DFT results

A complex of the F interstitial and F substituting for O in c-In2O3 (charge +1, spin 1/2, about C1 symmetry, nucleus: In with 6 O at 2.11 to 2.21 Å, 4.52 Å from the atom with the most spin) was studied in r2SCAN on HSE06 geometries, where its ¹¹⁵In nuclear quadrupole coupling constant equals -120 MHz and its Voronoi spin population of the atom equals 0.000 electrons.
Within PBEsol on HSE06 geometries, Ir substituting for Ga in InGaZnO4 (#10) (Ga and Zn ordered in rows, charge +3, spin 1/2, about Cs symmetry, nucleus: In with 6 O at 2.15 to 2.33 Å, 3.73 Å from the atom with the most spin) is found to have a ¹¹⁵In nuclear quadrupole coupling constant of 205 MHz and a Voronoi spin population of the atom of -0.001 electrons.